DFT results

Task: estimate the AM05 result for UCo5Si3 [P4/mmm, no. 123] (under biaxial strain of +2.25% in the (001) plane, other dimensions fixed).
Answer: spin polarisation near the Fermi level 30.51 %

Q: What does GGA-PBEsol give for ScAgZn2 [Fm-3m, no. 225]?
A: The volume per atom is 16.0 Å3/atom.